Computed values

compound & space group & system & method & result \\
\hline
Ni6ZrO8 & Fm-3m & - & r2SCAN & bulk modulus K 190 GPa \\
Rb2TiAl2P4 & P42/mcm, tetragonal & - & r2SCAN+rVV10 & magnetization M 0.0 μB per atom \\
NbNi & Fd-3m & - & r2SCAN & magnetization M 0.0 μB per atom \\
Be5O5H & Cm & temperature: 300, grain: 20 & Boltzmann equation in the hybrid HSE06 & phonon ⟨Γ/ω⟩ at 300 K (HSE06, BTE) 69.77 % \\
Ca2FeOsO6 & Pca21, orthorhombic & - & r2SCAN+U & heat of formation -2.3 eV atom⁻¹ \\
Li8Al6Ti7Nb8WO50 & P1, triclinic & nonmagnetic calculation & r2SCAN & crystallographic density D_x 4.09 g cm⁻³; cohesive energy per atom 6.28 eV atom⁻¹ \\
Li3Ti5Co3Ni2Ge5 & I-4m2 & - & r2SCAN & average volume per atom 13 Å^3/atom \\
CsNaV2Si4O12 & C2/m, monoclinic & - & r2SCAN+U & crystallographic density D_x 3.63 g cm⁻³; energy above the lowest-energy combination of other phases 26 meV per atom \\
PdAs3 & Im-3, cubic & - & r2SCAN & crystallographic density D_x 6.69 g cm⁻³; energy above the lowest-energy combination of other phases 48 meV per atom; cohesive energy per atom 3.38 eV atom⁻¹; N(E_F) 0.56 per eV per atom \\
Na7SrMgPd & P4mm, tetragonal & (110) surface & r2SCAN & surface energy γ 0.3 J/m² \\
Nb8AuIn & Cmmm, orthorhombic & - & r2SCAN & average volume per atom 18 Å^3/atom \\
Ti3Fe5ZnSn3 & P3m1, trigonal & - & r2SCAN+rVV10 & largest atomic magnetic moment 2.08 μ_B; magnetisation μ_0M 0.00 T; modulus of the electron spin polarization P(E_F) 0.00 % \\
Cu4Se5S & Pmmn, orthorhombic & - & isotropic Eliashberg theory in r2SCAN & r2SCAN-based critical temperature within the isotropic Migdal–Eliashberg formalism 2.9 K \\
CaCo3Ti4O12 & R3 & - & HSE06, on the structure from r2SCAN+U, of the electrons alone, at long wavelengths & optical refractive index 2.356; birefringence 0.027 \\
Ag2MgGeTe4 & R-3m & (01-12) surface & r2SCAN+rVV10 & surface energy γ 0.5 J/m² \\
PaOs3B & P63/mmc & - & r2SCAN+rVV10 & G-modulus 135 GPa; modulus of elasticity in tension 349 GPa \\